Calculated properties

trigonal Pb$_{2}$SeI$_{2}$ [P-3m1] by r2SCAN+rVV10 -> lowest optical vibration at Γ 39 cm⁻¹, highest vibration at Γ, with the longitudinal shift 150 cm⁻¹, mean frequency of the polar vibrations 54 cm⁻¹